{"formula": "zinc blende Si0.5Ge0.5", "case": "N substitutional on Si (N_Si), an ordered alloy, charge +1, atom: Ge with 1 N at 2.13 Å and 3 Si at 2.45 Å, 2.1 Å from the defect", "xc": "r2SCAN ΔSCF", "remark": "such values missed their lab check; one k-point can split like atoms by about 0.3 eV", "initial-state Ge 2p binding-energy shift with respect to the pristine crystal [eV]": 0.87}